Simulation summary

We ran r²SCAN on VCo [Pm-3m, No. 221] and found that its volumetric mass density is 7.57 g cm⁻³, its decomposition energy (negative if stable) is -48 meV per atom, its atomization energy per atom is 4.85 eV per atom and its total density of states (TDOS) at EF is 0.42 per eV per atom.